DFT results

ZrN in Fm-3m, dissolved Ge, rich limits set by the pure elements or spontaneous vacancies, ignoring other compounds by r2SCAN (remark: this method missed its lab check) => activation energy for N-vacancy-mediated diffusion at equilibrium under Zr-rich conditions, referenced to the most stable site 3.25 eV, equilibrium activation energy Q for diffusion via N vacancies in the N-rich limit, measured from its lowest-energy site 7.15 eV